Computed values

Co2Ni (space group I41/amd), (001) surface, 10.3 Å film
functional: r2SCAN
magnetic moment: 1.5 μB per atom

BaTa2S6 (space group C2/m)
functional: PBEsol
formation energy: -1.1 eV per atom